Simulation summary

[transition-state theory on optB88-vdW//r2SCAN+rVV10] amorphous SiO2 with 4.1 OH per nm², bis(cyclopentadienyl)dimethylhafnium adsorbed on a full inhibitor layer of butylphosphonic acid (bound by BuPO3H2 + OH* → PC4H10O3* + H2O; 3.4 per nm²), 1.45 nm² cell (remark: not checked against measurements; one patch of a glass that a learned potential made; the slab has a lower form; with estimated vibrations): Arrhenius activation energy of molecular desorption (250 °C) = 0.88 eV, log10 of the rate constant of molecular desorption in s⁻¹ (150 °C) = 7.3, log10 of the rate constant of molecular desorption in s⁻¹ (250 °C) = 9.3, log10 of the rate constant of molecular desorption in s⁻¹ (350 °C) = 10.7